Compound; Symmetry; Case; Functional; Surface energy γ [J m⁻²]
ScTeSe4; C2/m; (310) surface; r²SCAN+rVV10; 0.19